Simulation summary

| formula | space group | system | method | ρλ product along [001] [10⁻¹⁶ Ω m²] |
|---|---|---|---|---|
| HfN | P63/mmc | on the lattice of NbN | PBEsol | 5.103 |
| LaRu2Ge2 | I4/mmm | - | PBEsol | 9.505 |
| BaAg2As2 | I4/mmm | - | r2SCAN | 24.68 |
| rutile iridium oxide | - | - | r2SCAN | 16.06 |